Simulation summary

* Li2TiF6 in P42/mnm: r2SCAN+rVV10 enthalpy of formation -3.54 eV/atom
* cubic Pd$_{7}$Pu in Fm$\bar{3}$m, no. 225: DFT-r2SCAN enthalpy of formation -0.39 eV/atom
* rhombohedral Ga$_{2}$O$_{6}$Sr$_{3}$ in R$\bar{3}$c, no. 167: r2SCAN+U enthalpy of formation -2.72 eV/atom
* monoclinic CGa$_{3}$N$_{3}$Si in Pm, no. 6: DFT-r2SCAN enthalpy of formation -0.59 eV/atom
* CoOs3 in P63/mmc: DFT-r2SCAN enthalpy of formation 0.13 eV/atom
* orthorhombic NiO$_{6}$Pt$_{3}$ in Cmmm, no. 65: r2SCAN+U+rVV10 enthalpy of formation -0.80 eV/atom
* tetragonal Al$_{2}$Ga$_{2}$La in I4/mmm, no. 139, no spin: DFT-r2SCAN enthalpy of formation -0.55 eV/atom
* trigonal Cd$_{2}$P$_{2}$Sr in P$\bar{3}$m1, no. 164: DFT-r2SCAN enthalpy of formation -0.75 eV/atom
* monoclinic BrF$_{2}$Gd in P2$_{1}$/m, no. 11: DFT-r2SCAN enthalpy of formation -3.63 eV/atom
* Lu5NiPb3 in P63/mcm: r2SCAN+rVV10 enthalpy of formation -0.57 eV/atom
* monoclinic N$_{8}$ScZr$_{7}$ in C2/m, no. 12: r2SCAN+rVV10 enthalpy of formation -2.06 eV/atom
* tetragonal Ta$_{4}$W$_{5}$ in I4/mmm, no. 139: DFT-r2SCAN enthalpy of formation -0.07 eV/atom
* orthorhombic Nb$_{2}$O$_{7}$Pb$_{2}$ in Cmc2$_{1}$, no. 36: DFT-HSE06 enthalpy of formation -2.20 eV/atom
* Ag2IF·H2O in P21: r2SCAN+D4 enthalpy of formation -0.90 eV/atom
* monoclinic HfN$_{4}$U$_{3}$ in P2/c, no. 13: DFT-r2SCAN enthalpy of formation -1.62 eV/atom
* Ca4ZnO5 in I4: DFT-r2SCAN enthalpy of formation -2.85 eV/atom